{"formula": "Zr2PdH2", "sg": "I4/mmm", "case": "(100) surface, 6.3 Å film", "xc": "HSE", "WF [eV]": 3.95}
{"formula": "YRh2Zn4", "sg": "P4_2/mnm", "case": "(100) slab, thickness t = 3.7 Å", "xc": "r²SCAN", "mean nearest-neighbour (NN) spacing [Å]": 2.480, "distance between the top and bottom atomic planes of the slab [Å]": 3.514, "shortest interatomic distance [Å]": 2.412}
{"formula": "Hf2N2Se", "sg": "Immm", "case": "(100) slab, thickness t = 12.4 Å", "xc": "HISS", "E_vac − E_CBM [eV]": 2.91}
{"formula": "Pt7Sb", "sg": "Fm-3m", "xc": "r²SCAN", "D(E) averaged from about 0.4 eV below to about 0.4 eV above E_F [states/eV per atom]": 0.959}
{"formula": "K2Mg3SiP4", "sg": "C2", "case": "Sb_Mg (site 1 of 3), sublattice concentration 1/9", "xc": "DFT-LDA", "calculated max. energy gap near E_F [eV]": 0.291, "calculated energy gap between occupied and unoccupied states [eV]": 0.000}
{"formula": "double perovskite Ba2InTaO6", "xc": "LMBJ", "calculated max. energy gap near E_F [eV]": 5.593, "calculated energy gap between occupied and unoccupied states [eV]": 5.593}
{"formula": "Mn4CuS8", "sg": "F-43m", "case": "(001) slab, thickness t = 9.2 Å", "xc": "GGA-PBEsol", "remark": "not the ground state; doubtful: so small a gap may close between the k-points", "calculated band-gap energy [eV]": 0.06}
{"formula": "alpha-MoB2", "case": "Cu_Mo, 25% Cu doping", "xc": "WC", "D(E) averaged from about 0.4 eV below to about 0.4 eV above E_F [states/eV per atom]": 0.435}